crystal & symmetry & system & method & remark & formation energy [eV] \\
\hline
MoWSe$_2$Te$_2$ & P3m1, trigonal & $\mathrm{W_{Te}}^{0}$ center (next to 3 Mo), 24-atom host supercell, chemical potentials taken from the elemental phases & LDA & doubtful: it includes the strain energy of another functional's geometry & 5.18 \\
CuPt-ordered InGaAs2 & R3m & neutral As-on-In antisite, 28-atom cell, from the pure elements & WC & doubtful: it includes the strain energy of another functional's geometry & 1.55 \\
GeSi5N8 & I-4 & neutral Si vacancy (site 2 of 2), 28-atom cell, from the pure elements & r2SCAN+D3(BJ) & doubtful: it includes the strain energy of another functional's geometry & 10.39 \\
zinc-blende GaSb & F-43m & neutral Ga vacancy, 32-atom cell, Sb-rich & PET-OMat-S+D3(BJ) (machine-learned potential) & - & 1.56 \\